First-principles data

Crystal & System & Theory & Remark & Mean bond length of La [Å] & Shortest bond of La [Å] & Effective coordination number of La & Largest displacement of La from its ideal site [Å] & Mean bond length of Lu [Å] & Shortest bond of Lu [Å] \\
\hline
LaLuO$_3$ with the perovskite structure & film orientation (110), biaxial strain +2%, space group Pnma (No. 62) & r²SCAN+rVV10 & not checked against measurements & 2.487 & 2.370 & 5.7 & 0.31 & 2.199 & 2.175 \\